{"formula": "gamma-BiB3O6", "sg": "P2_1/c", "case": "Si replacing B, 4e site (0.32, 0.66, 0.79)", "xc": "r²SCAN with HSE06 band edges", "transition level above valence band (+1/0) [eV]": 3.92, "transition level below conduction band (+1/0) [eV]": 1.01}